Computed values

When Rb2LaF6 (P-62m) is calculated with r²SCAN, the magnetic moment is 0.11 μB/atom. We ran r²SCAN on GaIn2Ni7As2 (No. 12) and found that its n(Ni 3d) per atom summed over filled states is 8.9, its DOS-weighted average of E − EF over occupied Ni 3d states is -2.01 eV, its n(In 5s) per atom summed over filled states is 1.3, its DOS-weighted average of E − EF over occupied In 5s states is -5.62 eV, its n(In 5p) per atom summed over filled states is 1.9 and its DOS-weighted average of E − EF over occupied In 5p states is -3.80 eV.